Relaxed structures from a DFT study of Ta on Zn's site in MgZn3Se4 (P-43m)

They can include metastable forms and reference structures, such as a clean host or a free molecule. Learned potentials proposed many of the starting structures, and made any amorphous part.

A periodic cell (Mg12Se48TaZn35, charge -1, atomic moments summing to 1.4 μB), relaxed in r2SCAN:
96
Lattice="5.7376 11.4751 5.7376 5.7376 5.7376 -11.4751 -5.7376 11.4751 -5.7376" pbc="T T T"
Mg 0.011 17.225 -17.17
Se 1.414 18.736 -15.664
Zn 2.835 17.212 -14.335
Se 4.206 12.965 -12.926
Se 1.454 15.735 -12.943
Se 4.29 24.45 -12.92
Mg 0 17.18 -11.459
Mg 5.732 22.948 -11.457
Mg 0.057 11.532 -11.405
Zn 2.76 14.292 -11.384
Mg 5.727 17.18 -11.448
Zn 2.953 20.008 -11.403
Se 4.176 10.016 -10.256
Se 7.179 12.923 -9.975
Se -1.486 15.737 -10.003
Se 4.243 15.74 -9.999
Se 1.456 18.669 -9.989
Se 7.194 18.658 -9.99
Se 4.279 21.482 -9.972
Se 7.203 24.421 -10.004
Se 1.528 12.881 -9.896
Zn 0.048 14.311 -8.67
Zn 0.013 8.599 -8.601
Zn -2.844 11.483 -8.593
Zn 5.685 14.34 -8.571
Zn 2.85 17.182 -8.58
Zn 5.724 20.061 -8.589
Zn 8.591 22.937 -8.592
Zn 2.838 22.959 -8.608
Zn 5.722 25.807 -8.594
Ta 5.565 8.87 -8.432
Zn 3.746 10.63 -7.745
Se -1.472 12.966 -7.202
Se 7.204 15.734 -7.199
Se 1.433 15.758 -7.185
Se 4.257 18.662 -7.191
Se 1.471 21.461 -7.194
Se 7.163 21.48 -7.216
Se 4.268 24.392 -7.202
Se 4.169 7.169 -7.113
Se 1.409 9.963 -7.139
Se 7.419 10.061 -7.11
Se 4.238 13.053 -7.131
Mg 5.641 11.357 -5.852
Zn 8.565 19.996 -5.859
Zn -2.859 8.62 -5.72
Mg -0.005 11.501 -5.735
Zn -2.888 14.313 -5.716
Zn 8.558 14.316 -5.703
Zn 2.853 14.398 -5.693
Mg -0.003 17.219 -5.719
Mg 5.723 17.187 -5.726
Zn 2.884 20.079 -5.714
Zn 2.879 25.807 -5.748
Zn 2.756 8.583 -5.632
Se -1.482 10.033 -4.258
Se 7.142 12.874 -4.299
Se -1.456 15.724 -4.272
Se 9.992 15.729 -4.266
Se 7.204 18.662 -4.281
Se 4.283 21.484 -4.262
Se 1.397 7.152 -4.179
Se 4.231 9.98 -4.206
Se 1.468 12.947 -4.243
Se 4.265 15.764 -4.211
Se 1.472 18.682 -4.243
Zn -0.005 14.328 -2.853
Zn 5.741 14.301 -2.877
Zn 8.58 17.179 -2.87
Zn -2.784 17.25 -2.892
Zn 2.864 5.698 -2.848
Zn -0.062 8.607 -2.837
Zn 5.716 8.593 -2.845
Zn 2.85 11.461 -2.836
Zn 2.871 17.22 -2.821
Zn 0.022 20.104 -2.846
Se 1.466 4.234 -1.465
Se -1.453 12.906 -1.459
Se 7.184 15.719 -1.464
Se 4.249 7.185 -1.448
Se 1.446 9.985 -1.445
Se 4.259 12.935 -1.448
Se 1.452 15.736 -1.446
Se 4.268 18.682 -1.442
Se 1.478 21.504 -1.445
Mg 0.006 5.764 -0.062
Zn 2.837 8.574 0.021
Mg 5.736 11.457 0.001
Zn 2.848 14.322 0.013
Mg 5.721 17.192 0.016
Se 4.269 9.974 1.459
Se 7.213 12.924 1.457
Se 4.248 15.721 1.48
Zn 2.871 11.428 2.86
Zn 5.743 14.324 2.854
Se 4.29 12.877 4.223

A periodic cell (Mg12Se48TaZn35, atomic moments summing to 1.9 μB), relaxed in r2SCAN:
96
Lattice="5.7376 11.4751 5.7376 5.7376 5.7376 -11.4751 -5.7376 11.4751 -5.7376" pbc="T T T"
Se 4.273 12.923 -12.929
Se 1.466 15.735 -12.94
Zn 2.868 8.625 -11.458
Zn 2.869 14.331 -11.478
Mg -0.011 17.239 -11.5
Zn 2.859 20.096 -11.476
Mg 5.727 11.45 -11.443
Se 4.258 10 -9.953
Se 1.466 12.949 -10.028
Se 4.269 15.738 -10.014
Se -1.464 15.753 -10.027
Se 1.471 18.68 -10.017
Se 4.271 21.484 -10.01
Ta 5.967 8.371 -8.83
Zn 0.024 14.361 -8.651
Zn 2.863 5.753 -8.589
Zn 2.845 11.49 -8.604
Zn 8.599 11.477 -8.591
Zn 5.733 14.337 -8.609
Zn 2.87 17.208 -8.618
Zn 0.002 20.077 -8.617
Zn 5.734 20.079 -8.609
Zn 2.867 22.945 -8.613
Zn 5.734 25.811 -8.611
Se -1.417 12.941 -7.263
Se 4.253 7.254 -7.212
Se 1.459 10.01 -7.208
Se 7.177 10.016 -7.201
Se 4.265 12.945 -7.21
Se 1.474 15.741 -7.218
Se 7.209 15.74 -7.211
Se 4.273 18.673 -7.215
Se 10.004 18.693 -7.203
Se 1.472 21.475 -7.213
Se 7.206 21.478 -7.211
Se 4.271 24.412 -7.211
Zn -2.765 14.401 -5.837
Zn 2.842 8.609 -5.726
Mg 0.002 11.474 -5.739
Mg 5.717 11.484 -5.726
Zn 2.871 14.34 -5.744
Zn 8.599 14.34 -5.732
Mg 0.012 17.215 -5.749
Mg 5.739 17.206 -5.739
Zn 2.877 20.075 -5.749
Mg 5.739 22.945 -5.742
Zn 2.874 25.813 -5.744
Se -3.996 12.698 -4.502
Se 1.47 7.181 -4.262
Se -1.417 9.952 -4.271
Se 4.262 10.002 -4.266
Se 1.472 12.94 -4.274
Se 7.203 12.944 -4.265
Se 4.269 15.737 -4.27
Se 9.997 15.746 -4.257
Se -1.459 15.753 -4.264
Se 1.478 18.674 -4.283
Se 7.204 18.679 -4.275
Se 4.275 21.473 -4.277
Zn 2.873 5.729 -2.878
Zn 0.023 8.559 -2.853
Zn 2.865 11.465 -2.867
Zn 0.011 14.336 -2.877
Zn 5.735 14.338 -2.865
Zn 2.868 17.205 -2.875
Zn 0.007 20.064 -2.884
Zn 5.742 20.076 -2.871
Zn 2.873 22.944 -2.885
Zn -2.759 11.372 -2.799
Se 1.467 4.27 -1.473
Se 4.272 7.199 -1.476
Se 1.468 9.995 -1.468
Se -1.455 12.949 -1.455
Se 4.267 12.937 -1.468
Se 1.468 15.742 -1.474
Se 7.209 15.737 -1.469
Se -1.464 18.683 -1.465
Se 4.274 18.669 -1.474
Se 1.487 21.452 -1.498
Zn 2.873 8.597 -0.005
Mg 0.016 11.469 0.011
Mg 5.741 11.467 -0.003
Zn 2.87 14.341 -0.008
Mg 0.006 17.213 0.001
Mg 5.74 17.203 -0.002
Zn 2.878 20.065 -0.006
Se 1.47 7.201 1.467
Se 4.271 10.001 1.469
Se 1.475 12.947 1.471
Se 7.21 12.943 1.464
Se 4.268 15.739 1.467
Se 1.476 18.681 1.471
Zn 2.873 11.474 2.869
Zn 5.74 14.338 2.859
Zn 2.871 17.204 2.871
Mg 5.695 11.405 5.673

A periodic cell (Mg12Se48TaZn35, charge +2, atomic moments summing to 0.7 μB), relaxed in r2SCAN:
96
Lattice="5.7376 11.4751 5.7376 5.7376 5.7376 -11.4751 -5.7376 11.4751 -5.7376" pbc="T T T"
Se 4.259 12.938 -12.95
Se 1.461 15.731 -12.949
Zn 2.875 14.34 -11.473
Mg 0.035 17.174 -11.447
Zn 2.95 19.998 -11.398
Se 4.225 9.993 -9.99
Se 1.458 12.946 -10.023
Se 4.271 15.746 -10.027
Se -1.483 15.751 -10.026
Se 1.456 18.677 -10.007
Se 4.276 21.493 -10.021
Ta 5.742 8.606 -8.613
Zn -0.001 14.363 -8.628
Zn 5.74 14.376 -8.614
Zn 2.879 17.2 -8.616
Zn 0 20.078 -8.587
Zn 5.734 20.064 -8.626
Zn 2.862 22.944 -8.616
Zn 5.736 25.793 -8.617
Zn 2.79 11.569 -8.527
Se 4.22 7.219 -7.24
Se 1.447 10.014 -7.212
Se 7.257 9.999 -7.244
Se -1.465 12.951 -7.229
Se 4.281 12.964 -7.213
Se 1.47 15.743 -7.23
Se 7.212 15.755 -7.221
Se 4.261 18.684 -7.228
Se 1.469 21.481 -7.221
Se 7.195 21.493 -7.229
Se 4.268 24.413 -7.223
Zn 8.502 19.983 -5.855
Zn 8.596 14.345 -5.767
Zn -2.786 14.44 -5.84
Mg 0.029 17.23 -5.762
Mg 5.713 17.204 -5.767
Zn 2.867 20.081 -5.755
Zn 2.873 25.809 -5.76
Zn 2.792 8.696 -5.659
Mg -0.012 11.492 -5.738
Mg 5.7 11.514 -5.712
Zn 2.861 14.36 -5.746
Mg 5.724 22.944 -5.747
Se 1.459 7.202 -4.284
Se -1.464 9.997 -4.286
Se 4.281 10.01 -4.266
Se 1.476 12.943 -4.291
Se 7.215 12.943 -4.292
Se -4.211 12.965 -4.256
Se -1.435 15.747 -4.287
Se 4.265 15.745 -4.284
Se 10.018 15.732 -4.289
Se 1.474 18.691 -4.279
Se 7.176 18.683 -4.283
Se 4.259 21.487 -4.279
Zn 8.521 17.123 -2.97
Zn -2.766 17.327 -2.991
Zn 2.875 5.754 -2.885
Zn -0.001 8.602 -2.874
Zn 2.866 11.491 -2.872
Zn 0.05 14.347 -2.876
Zn 5.725 14.34 -2.894
Zn 2.867 17.217 -2.886
Zn 0.016 20.104 -2.891
Zn 5.697 20.09 -2.877
Zn 2.862 22.963 -2.895
Zn -2.775 11.388 -2.79
Se 1.458 4.281 -1.497
Se 4.264 7.201 -1.477
Se 1.468 10.006 -1.496
Se -1.44 12.946 -1.478
Se 4.274 12.944 -1.486
Se 1.485 15.745 -1.48
Se 7.2 15.736 -1.483
Se -1.451 18.694 -1.479
Se 4.262 18.685 -1.479
Se 1.481 21.498 -1.472
Mg 0.034 5.776 -0.046
Zn 2.873 8.626 -0.032
Mg 0.026 11.465 -0.003
Mg 5.739 11.475 -0.017
Zn 2.876 14.337 -0.016
Mg 0.017 17.207 -0.019
Mg 5.727 17.212 -0.025
Zn 2.861 20.071 -0.012
Se 1.456 7.232 1.443
Se 4.272 10.005 1.449
Se 7.206 12.952 1.448
Se 4.271 15.748 1.449
Se 1.475 12.948 1.454
Se 1.47 18.68 1.459
Zn 2.871 11.467 2.832
Zn 5.737 14.351 2.824
Zn 2.876 17.207 2.842
Se 4.281 12.942 4.239
Mg 5.704 11.447 5.69

A periodic cell (Mg6Se24TaZn17, charge +3), relaxed in HSE06:
48
Lattice="-5.7376 -5.7376 5.7376 -5.7376 5.7376 5.7376 -5.7376 0 -11.4751" pbc="T T T"
Se -7.191 1.504 -7.237
Zn -8.486 -2.722 -5.859
Mg -5.652 -0.035 -5.687
Zn -8.727 3.014 -5.621
Se -7.18 -1.468 -4.265
Se -10.022 1.461 -4.281
Se -10.032 -4.227 -4.232
Se -12.934 -1.497 -4.233
Zn -8.468 0.13 -2.985
Ta -11.48 -2.858 -2.864
Zn -2.869 -0.037 -2.869
Zn -11.474 2.873 -2.871
Zn -5.73 2.865 -2.82
Se -7.179 -4.251 -1.476
Se -10.021 -1.495 -1.501
Se -4.261 -1.466 -1.46
Se -12.929 1.465 -1.459
Se -10.023 4.239 -1.456
Se -7.206 1.47 -1.441
Mg -5.732 -0.014 -0.016
Mg -0.088 -0.032 -0.048
Zn -8.605 2.858 0.028
Zn -8.481 -3.012 0.146
Mg -11.517 0.053 0.07
Se -10.024 -4.268 1.506
Se -12.929 -1.466 1.488
Se -7.202 -1.446 1.459
Se -9.991 1.449 1.467
Se -4.298 1.486 1.475
Se -7.216 4.27 1.46
Zn -2.983 -0.12 2.7
Zn -5.747 -2.873 2.818
Zn -8.606 -0.016 2.868
Zn -11.406 2.863 2.873
Zn -5.807 2.863 2.864
Zn -14.231 -0.119 3.038
Se -7.191 -4.267 4.232
Se -4.287 -1.466 4.251
Se -10.015 -1.444 4.278
Se -7.221 1.447 4.271
Se -4.302 4.271 4.266
Zn -8.74 -3.014 5.585
Mg -5.699 0.049 5.67
Zn -8.609 2.858 5.707
Mg -11.485 -0.013 5.755
Se -10.008 1.471 7.178
Se -7.191 4.239 7.193
Zn -8.747 0.13 8.724

A periodic cell (Mg6Se24TaZn17, charge +2, net moment 1 μB), relaxed in HSE06:
48
Lattice="-5.7376 -5.7376 5.7376 -5.7376 5.7376 5.7376 -5.7376 0 -11.4751" pbc="T T T"
Se -7.248 1.477 -7.229
Zn -8.525 -2.787 -5.818
Mg -5.679 -0.016 -5.721
Zn -8.684 2.954 -5.667
Se -9.964 -4.256 -4.25
Se -7.179 -1.461 -4.285
Se -10.022 1.458 -4.282
Zn -8.513 0.081 -2.951
Ta -11.474 -2.864 -2.869
Zn -2.869 -0.034 -2.872
Zn -11.471 2.875 -2.874
Zn -5.725 2.861 -2.846
Se -7.175 -4.269 -1.475
Se -9.957 -1.484 -1.494
Se -4.266 -1.474 -1.468
Se -12.923 1.459 -1.466
Se -7.2 1.468 -1.461
Se -10.011 4.253 -1.466
Mg -11.491 0.024 0.035
Mg -5.737 -0.017 -0.019
Mg -0.054 -0.015 -0.024
Zn -8.6 2.858 0.012
Zn -8.518 -2.966 0.085
Se -10.013 -4.275 1.481
Se -12.924 -1.473 1.468
Se -7.201 -1.46 1.459
Se -9.993 1.447 1.457
Se -4.297 1.467 1.468
Se -7.208 4.263 1.462
Zn -5.748 -2.879 2.838
Zn -2.944 -0.083 2.766
Zn -8.606 -0.019 2.865
Zn -11.431 2.861 2.859
Zn -5.779 2.859 2.87
Zn -14.266 -0.077 2.961
Se -7.198 -4.275 4.249
Se -10.012 -1.458 4.273
Se -4.285 -1.476 4.262
Se -7.215 1.444 4.274
Se -4.294 4.277 4.275
Zn -8.694 -2.967 5.643
Mg -5.717 0.021 5.696
Zn -8.608 2.857 5.716
Mg -11.476 -0.015 5.752
Se -7.253 -1.486 7.223
Se -10.009 1.469 7.19
Se -7.196 4.251 7.195
Zn -8.693 0.078 8.676

A periodic cell (Mg6Se24TaZn17, charge +1, net moment 2 μB), relaxed in HSE06:
48
Lattice="-5.7376 -5.7376 5.7376 -5.7376 5.7376 5.7376 -5.7376 0 -11.4751" pbc="T T T"
Se -7.256 1.433 -7.173
Zn -8.556 -2.833 -5.78
Mg -5.706 -0.023 -5.714
Zn -8.66 2.905 -5.695
Se -9.963 -4.302 -4.299
Se -7.193 -1.471 -4.267
Se -10.021 1.459 -4.264
Ta -11.479 -2.866 -2.867
Zn -8.55 0.045 -2.902
Zn -2.87 -0.014 -2.869
Zn -11.476 2.876 -2.869
Se -7.189 -4.27 -1.47
Se -4.271 -1.463 -1.462
Se -12.932 1.46 -1.473
Se -7.195 1.478 -1.464
Se -10.009 4.264 -1.467
Se -9.957 -1.44 -1.438
Zn -8.55 -2.912 0.048
Mg -11.482 0.029 0.03
Mg -5.741 -0.004 -0.006
Zn -8.602 2.869 0.004
Se -10.005 -4.272 1.471
Se -12.932 -1.474 1.46
Se -7.199 -1.458 1.473
Se -9.998 1.471 1.469
Se -4.287 1.467 1.469
Se -7.207 4.274 1.462
Zn -2.922 -0.047 2.826
Zn -11.465 -2.873 2.87
Zn -5.749 -2.873 2.867
Zn -14.294 -0.046 2.911
Zn -8.607 -0.002 2.868
Zn -11.451 2.868 2.875
Zn -5.762 2.868 2.862
Se -7.21 -4.273 4.265
Se -10.017 -1.457 4.264
Se -4.285 -1.474 4.28
Se -7.217 1.471 4.268
Se -4.286 4.268 4.268
Zn -8.665 -2.912 5.687
Mg -11.476 -0.004 5.745
Mg -5.735 0.029 5.709
Zn -8.612 2.87 5.731
Mg -5.773 5.716 5.717
Se -7.261 -1.44 7.176
Se -10.02 1.479 7.2
Se -7.207 4.263 7.206
Zn -8.666 0.046 8.639

A periodic cell (Mg6Se24TaZn17, net moment 3 μB), relaxed in HSE06:
48
Lattice="-5.7376 -5.7376 5.7376 -5.7376 5.7376 5.7376 -5.7376 0 -11.4751" pbc="T T T"
Se -7.232 1.498 -7.227
Zn -8.52 -2.804 -5.845
Mg -5.758 0.023 -5.773
Zn -8.641 2.849 -5.742
Se -9.751 -4.511 -4.522
Se -7.197 -1.457 -4.285
Se -10.018 1.432 -4.283
Se -12.978 -1.495 -4.23
Ta -11.261 -3.108 -3.106
Zn -8.619 -0.018 -2.862
Zn -2.872 -0.024 -2.884
Zn -5.713 2.82 -2.879
Zn -11.461 2.856 -2.913
Se -7.201 -4.274 -1.475
Se -10.045 -1.481 -1.475
Se -4.28 -1.482 -1.48
Se -12.916 1.456 -1.525
Se -7.211 1.451 -1.476
Se -10.024 4.256 -1.471
Zn -8.618 -2.867 -0.014
Mg -11.503 -0.011 -0.012
Mg -5.755 -0.025 -0.017
Zn -8.619 2.848 -0.009
Se -9.997 -4.298 1.444
Se -12.908 -1.535 1.449
Se -4.291 1.44 1.44
Se -7.221 -1.474 1.458
Se -1.491 -1.475 1.467
Se -10.021 1.446 1.452
Se -7.211 4.246 1.454
Zn -5.753 2.824 2.848
Zn -11.473 2.855 2.845
Zn -5.758 -2.878 2.858
Zn -14.25 -0.112 2.916
Zn -8.623 -0.013 2.864
Zn -2.89 0.007 2.869
Se -4.298 4.231 4.24
Se -7.233 -4.268 4.258
Se -10.025 -1.478 4.263
Se -4.3 -1.462 4.26
Se -7.218 1.442 4.272
Zn -8.629 -2.865 5.743
Mg -11.485 -0.012 5.736
Zn -8.619 2.855 5.729
Mg -5.805 5.67 5.663
Mg -5.779 -0.037 5.763
Se -10.033 1.468 7.196
Zn -8.645 -0.004 8.602

A periodic cell (Mg6Se24TaZn17, charge -1, net moment 2 μB), relaxed in HSE06 with forces of up to 0.14 eV/Å left:
48
Lattice="-5.7376 -5.7376 5.7376 -5.7376 5.7376 5.7376 -5.7376 0 -11.4751" pbc="T T T"
Se -7.314 1.455 -7.139
Mg -5.739 -0.004 -5.76
Mg -11.466 -5.677 -5.736
Zn -8.674 -2.775 -5.693
Zn -8.756 2.84 -5.652
Se -7.199 -1.415 -4.256
Se -10.073 -4.183 -4.203
Se -10.113 1.408 -4.19
Zn -8.551 0.05 -2.856
Zn -2.855 -0.037 -2.921
Zn -11.558 2.895 -2.84
Ta -11.665 -2.581 -2.723
Zn -13.506 -0.799 -2.04
Se -4.282 -1.453 -1.507
Se -7.182 1.508 -1.459
Se -10.02 4.295 -1.493
Se -9.819 -1.421 -1.359
Se -13.021 1.619 -1.392
Mg -11.588 -0.079 -0.15
Zn -8.488 -2.933 0.041
Mg -5.734 -0.002 -0.021
Zn -8.652 2.864 -0.012
Se -10.011 -4.272 1.442
Se -1.469 -1.439 1.418
Se -10.078 1.423 1.387
Se -4.265 1.476 1.421
Se -7.197 4.276 1.387
Se -13.006 -1.471 1.471
Se -7.183 -1.444 1.471
Zn -5.655 -2.898 2.767
Zn -11.494 -2.843 2.822
Zn -8.635 0.031 2.817
Zn -2.886 -0.032 2.826
Zn -11.462 2.86 2.83
Zn -5.739 2.893 2.82
Zn -14.354 0.035 2.86
Se -7.173 -4.306 4.165
Se -10.038 -1.449 4.203
Se -7.255 1.533 4.202
Se -4.313 -1.418 4.251
Se -12.884 1.44 4.254
Se -4.357 4.242 4.324
Zn -8.636 -2.948 5.556
Mg -5.788 0.074 5.643
Mg -11.377 0.059 5.775
Zn -8.693 2.848 5.764
Se -7.325 -1.438 6.921
Se -9.912 1.424 7.259

A periodic cell (Mg6Se24TaZn17, charge -3, net moment 2 μB), relaxed in HSE06 with forces of up to 0.17 eV/Å left:
48
Lattice="-5.7376 -5.7376 5.7376 -5.7376 5.7376 5.7376 -5.7376 0 -11.4751" pbc="T T T"
Se -7.205 1.537 -7.258
Se -10.021 -1.388 -7.17
Mg -5.799 0.058 -5.756
Zn -8.606 2.987 -5.833
Mg -11.413 -5.676 -5.718
Zn -8.618 -2.754 -5.634
Mg -11.462 -0.035 -5.525
Se -10.038 1.725 -4.331
Se -10.026 -4.195 -4.207
Se -7.184 -1.365 -4.191
Se -4.3 1.399 -4.188
Zn -9.544 -0.635 -3.566
Zn -2.87 -0.095 -2.871
Zn -11.479 3.02 -2.867
Ta -11.476 -2.298 -2.841
Zn -5.865 2.855 -2.848
Zn -13.42 -0.636 -2.159
Se -7.314 1.423 -1.557
Se -4.293 -1.481 -1.437
Se -12.924 1.735 -1.404
Se -9.984 4.366 -1.426
Se -9.746 -1.581 -1.103
Mg -11.51 -0.048 -0.225
Mg -5.863 0.023 -0.08
Zn -8.573 2.825 -0.057
Zn -8.433 -3.057 0.212
Se -12.935 -1.397 1.442
Se -1.492 -1.372 1.422
Se -4.354 1.419 1.423
Se -10.043 1.451 1.411
Se -7.186 4.254 1.432
Se -7.136 -1.454 1.557
Zn -5.606 -2.875 2.849
Zn -11.474 2.869 2.841
Zn -14.333 0.046 2.852
Zn -8.613 0.05 2.864
Zn -2.89 0.04 2.87
Zn -5.739 2.864 2.885
Se -7.167 -4.339 4.179
Se -10.074 -1.457 4.181
Se -12.848 1.41 4.303
Se -7.182 1.455 4.314
Zn -8.744 -3.04 5.518
Mg -11.346 0.018 5.82
Zn -8.644 2.83 5.787
Se -7.463 -1.571 6.869
Se -9.9 1.429 7.291
Se -10.041 -1.372 9.932

A periodic cell (Mg6Se24TaZn17, charge -2, net moment 1 μB), relaxed in HSE06:
48
Lattice="-5.7376 -5.7376 5.7376 -5.7376 5.7376 5.7376 -5.7376 0 -11.4751" pbc="T T T"
Se -7.206 1.54 -7.266
Se -10.014 -1.403 -7.192
Zn -8.615 2.959 -5.801
Mg -11.421 -5.69 -5.731
Zn -8.605 -2.777 -5.674
Mg -5.796 0.05 -5.75
Mg -11.448 0.032 -5.638
Se -10.026 1.67 -4.312
Se -10.015 -4.203 -4.212
Se -7.202 -1.383 -4.214
Se -4.311 1.419 -4.194
Zn -9.539 -0.68 -3.616
Zn -5.74 -2.848 -2.88
Ta -11.469 -2.314 -2.855
Zn -2.87 -0.073 -2.869
Zn -11.476 2.987 -2.869
Zn -5.852 2.857 -2.816
Zn -13.413 -0.683 -2.119
Se -7.322 1.427 -1.556
Se -4.293 -1.46 -1.438
Se -12.93 1.674 -1.428
Se -10.002 4.34 -1.422
Se -9.817 -1.513 -1.113
Mg -11.516 0.029 -0.101
Mg -5.859 0.042 -0.082
Zn -8.555 2.834 -0.045
Zn -8.468 -3.054 0.186
Se -1.475 -1.399 1.421
Se -4.34 1.425 1.44
Se -7.186 4.276 1.437
Se -7.164 -1.46 1.518
Se -12.942 -1.409 1.458
Se -10.022 1.481 1.451
Zn -5.622 -2.879 2.818
Zn -2.879 0.009 2.848
Zn -14.336 0.009 2.886
Zn -8.61 0.028 2.868
Zn -5.737 2.887 2.874
Se -7.168 -4.316 4.193
Se -10.051 -1.459 4.222
Se -12.874 1.427 4.294
Se -7.197 1.483 4.282
Zn -8.74 -3.048 5.557
Mg -11.358 0.043 5.82
Zn -8.661 2.835 5.78
Se -7.39 -1.518 6.863
Se -9.893 1.428 7.292
Se -10.015 -1.387 9.949

A periodic cell (Mg6Se24TaZn17, charge -1, net moment 4 μB), relaxed in HSE06:
48
Lattice="-5.7376 -5.7376 5.7376 -5.7376 5.7376 5.7376 -5.7376 0 -11.4751" pbc="T T T"
Zn -8.593 0.009 -8.602
Se -9.998 -1.462 -7.211
Se -7.267 1.476 -7.151
Mg -5.74 0.025 -5.765
Mg -11.46 -5.654 -5.684
Zn -8.658 -2.853 -5.676
Zn -8.711 2.797 -5.679
Se -7.183 -1.45 -4.268
Se -10.091 -4.15 -4.166
Se -10.079 1.386 -4.194
Zn -2.866 -0.052 -2.895
Zn -11.515 2.884 -2.855
Ta -11.706 -2.476 -2.788
Zn -8.56 -0.017 -2.827
Zn -13.846 -0.498 -2.48
Se -4.274 -1.477 -1.465
Se -7.18 1.493 -1.473
Se -10.016 4.292 -1.49
Se -12.953 1.534 -1.399
Se -9.825 -1.465 -1.315
Mg -11.515 -0.076 -0.072
Mg -5.741 -0.006 -0.006
Zn -8.634 2.866 -0.027
Zn -8.48 -2.918 0.085
Se -13.025 -1.464 1.442
Se -10.04 1.451 1.419
Se -4.269 1.474 1.437
Se -7.199 4.279 1.4
Se -10.002 -4.284 1.465
Se -7.139 -1.457 1.527
Se -1.466 -1.448 1.45
Zn -5.644 -2.924 2.823
Zn -11.521 -2.848 2.788
Zn -8.611 0.024 2.836
Zn -14.371 0.065 2.849
Zn -5.739 2.899 2.821
Zn -11.465 2.859 2.856
Se -7.183 -4.32 4.197
Se -10.078 -1.443 4.167
Se -7.235 1.533 4.218
Se -12.895 1.443 4.275
Se -4.336 4.241 4.337
Zn -8.718 -2.965 5.52
Mg -5.745 0.06 5.626
Mg -11.386 0.047 5.773
Zn -8.663 2.831 5.795
Se -7.391 -1.415 6.829
Se -9.9 1.384 7.293

A periodic cell (Mg6Se24TaZn17, charge +3), relaxed in DD-RSH-CAM:
48
Lattice="-5.7376 -5.7376 5.7376 -5.7376 5.7376 5.7376 -5.7376 0 -11.4751" pbc="T T T"
Se -7.182 1.5 -7.235
Zn -8.491 -2.732 -5.853
Mg -5.652 -0.034 -5.687
Zn -8.723 3.004 -5.626
Se -7.174 -1.462 -4.273
Se -10.026 1.45 -4.285
Se -12.921 4.247 -4.285
Se -10.041 -4.23 -4.234
Se -12.923 -1.498 -4.235
Zn -8.473 0.122 -2.977
Ta -11.48 -2.859 -2.864
Zn -2.87 -0.033 -2.868
Zn -11.474 2.869 -2.871
Zn -5.732 2.867 -2.818
Se -7.173 -4.255 -1.472
Se -10.032 -1.496 -1.499
Se -4.268 -1.458 -1.453
Se -12.924 1.454 -1.454
Se -10.031 4.248 -1.453
Se -7.202 1.464 -1.434
Mg -5.731 -0.011 -0.015
Mg -0.088 -0.031 -0.048
Zn -8.605 2.86 0.026
Zn -8.487 -3.004 0.138
Mg -11.517 0.05 0.069
Se -10.032 -4.27 1.498
Se -12.925 -1.461 1.479
Se -7.197 -1.439 1.45
Se -9.997 1.441 1.458
Se -4.304 1.482 1.471
Se -7.21 4.279 1.454
Zn -2.978 -0.113 2.707
Zn -5.745 -2.871 2.816
Zn -8.606 -0.015 2.868
Zn -11.406 2.864 2.871
Zn -5.807 2.864 2.865
Zn -14.236 -0.112 3.029
Se -7.183 -4.269 4.239
Se -4.291 -1.462 4.26
Se -10.02 -1.436 4.287
Se -7.215 1.439 4.28
Se -4.308 4.277 4.274
Zn -8.733 -3.007 5.593
Mg -5.699 0.047 5.672
Zn -8.607 2.859 5.708
Mg -11.486 -0.01 5.754
Se -10.012 1.464 7.171
Zn -8.741 0.122 8.717

A periodic cell (Mg6Se24TaZn17, charge +2, net moment 1 μB), relaxed in DD-RSH-CAM with forces of up to 0.18 eV/Å left:
48
Lattice="-5.7376 -5.7376 5.7376 -5.7376 5.7376 5.7376 -5.7376 0 -11.4751" pbc="T T T"
Se -7.231 1.48 -7.237
Zn -8.529 -2.794 -5.813
Mg -5.682 -0.014 -5.724
Zn -8.68 2.947 -5.672
Se -7.174 -1.455 -4.293
Se -10.027 1.448 -4.289
Se -12.925 4.259 -4.283
Se -9.982 -4.253 -4.243
Ta -11.474 -2.869 -2.869
Zn -2.869 -0.029 -2.872
Zn -8.517 0.077 -2.947
Zn -11.471 2.871 -2.873
Zn -5.727 2.862 -2.844
Se -7.17 -4.273 -1.471
Se -9.975 -1.489 -1.501
Se -4.272 -1.466 -1.462
Se -12.918 1.449 -1.46
Se -7.196 1.461 -1.454
Se -10.019 4.262 -1.463
Mg -11.489 0.02 0.031
Mg -5.736 -0.015 -0.018
Mg -0.052 -0.012 -0.022
Zn -8.601 2.86 0.01
Zn -8.524 -2.962 0.08
Se -10 1.439 1.448
Se -10.022 -4.278 1.473
Se -12.92 -1.469 1.458
Se -7.197 -1.453 1.451
Se -4.302 1.463 1.464
Se -7.202 4.27 1.456
Zn -5.747 -2.877 2.836
Zn -2.942 -0.078 2.77
Zn -8.606 -0.016 2.865
Zn -11.431 2.862 2.857
Zn -5.779 2.86 2.872
Zn -14.268 -0.072 2.956
Se -7.189 -4.279 4.257
Se -10.016 -1.451 4.281
Se -4.289 -1.472 4.271
Se -7.208 1.437 4.283
Se -4.299 4.283 4.283
Zn -8.689 -2.963 5.648
Mg -5.719 0.017 5.699
Zn -8.607 2.858 5.717
Mg -11.477 -0.014 5.751
Se -7.236 -1.492 7.23
Se -10.012 1.462 7.184
Zn -8.689 0.075 8.673
